DFT results

With HSE06 on r2SCAN+rVV10 geometries, we obtain for an isolated GaN(100) slab of 6 cation planes built from the B1 (Fm-3m) phase (clean surface) (remark: this method missed its lab check; the k-mesh can miss a band edge) a bulk-referenced ionization potential (average of the two surfaces) of 5.17 eV.
With one-shot HSE06 on r2SCAN+rVV10 orbitals and geometries, we obtain for a Pca2_1 Hf<sub>0.5</sub>Zr<sub>0.5</sub>O<sub>2</sub> (010) slab in vacuum (6 cation layers) ([001] polar axis, layer-by-layer Hf/Zr ordering, biaxial strain ε = -3%, adsorbate-free) (remark: not checked against measurements; the k-mesh can miss a band edge) an energy from the valence band maximum to the vacuum level (average of both surfaces) of 8.41 eV, an electron affinity averaged over both surfaces of 3.09 eV and a computed band gap E<sub>g</sub> (counting any surface states) of 5.33 eV.